Formula; System; Method; Cl-H distance in the transition state (breaking bond) [Å]; Magnitude of the transition state's imaginary frequency (rigid slab) [cm-1]; Net Bader charge on the adsorbate in the transition state [e]; Zero-point correction to the forward barrier [eV]
the reaction HCl* → Cl* + H* on Si-terminated TaSi2(10-12) precovered with 5.2 Cl per nm²; 1.53 nm² cell; rev-vdW-DF2; 1.52; 600; -0.27; -0.11